DFT results

* Cu2 cluster adsorbed on monolayer MoS2, lowest form found, unreacted with the surface: GGA-PBEsol (remark: the same calculation in r2SCAN+rVV10 missed its lab check) binding energy per atom against isolated adatoms (positive if bound) 0.28 eV, energy to detach one atom as an isolated adatom 0.56 eV, energy per atom relative to the bulk metal 2.00 eV, binding energy per atom against free atoms (positive if bound) 2.08 eV
* Ti_2 adsorbed on pristine β-Si3N4(0001), lowest form found, including any reaction with the surface: HSE06+D3(BJ)//r2SCAN+rVV10 (remark: the same calculation in r2SCAN+rVV10 missed its lab check; it reacts with the surface, and a lower structure may well be missing; the surface is metastable, as it has a lower form) binding energy per atom against isolated adatoms (positive if bound) -0.07 eV, binding energy per atom against free atoms (positive if bound) 6.27 eV